At the HSE06 hybrid DFT level, a substitutional fluorine impurity at the oxygen site next to a hydrogen interstitial (F_{O}–H_{i}) in corundum (alumina) (total magnetization (μB): 0 for q = +2, 1 for q = +1, metastable minimum for q = +2) (remark: one charge is never the lowest (negative U); the pair isn't bound at some charges; such energies were too low in their lab check) shows a vertical photoionization energy (electron release from charge +1) of 6.93 eV and a vertical emission energy if radiative (hole capture at charge +1) of 1.18 eV.